First-principles data

Rh2PdZn3 in P4/mmm, No. 123 (-0.5% biaxial strain in the (100) plane) was studied in r²SCAN+D3(BJ)-ATM, where its calculated band gap equals 0.00 eV. Within HSE06, SrZnAs in C2/m, No. 12 is found to have a density ρ of 4.926 g/cc, a nearest-neighbor distance averaged over all atoms of 2.774 Å, a cell parameter a of 10.52 Å, a cell parameter along the b axis of 4.397 Å, a lattice parameter c of 6.740 Å and a β (conventional cell) of 99.82 deg. BaMg2P2 in I4/mmm, No. 139 was studied in sX-LDA, where its calculated min. direct gap equals 1.526 eV. BaCaIr2Ge6 in Amm2, No. 38 (at 12 GPa) was studied in PBEsol (remark: without LO-TO splitting), where its highest-frequency Γ mode without LO–TO splitting equals 297 cm⁻¹. Within GAM, ZnHfN2 in R-3m, No. 166 is found to have an elastic stiffness coefficient c44 of 5.65 GPa. Within rVV10, NbSe2 in R-3m (remark: without LO-TO splitting) is found to have a highest-frequency Γ mode without LO–TO splitting of 290 cm⁻¹. Within r2SCAN, Ga4P3As in P3m1 (+0.5% biaxial strain in the (11-20) plane) is found to have a cell parameter a of 3.892 Å, a lattice parameter c of 12.86 Å, a density ρ of 4.413 g/cc, a nearest-neighbor distance averaged over all atoms of 2.380 Å, a shortest P–neighbor distance in the first coordination shell of 2.374 Å and a longest center-to-vertex distance in the P coordination polyhedron of 2.382 Å. TaRu3Co2 in P-6m2, No. 187 was studied in SevenNet-0 (machine-learned potential) (remark: without LO-TO splitting), where its highest-frequency Γ mode without LO–TO splitting equals 262 cm⁻¹.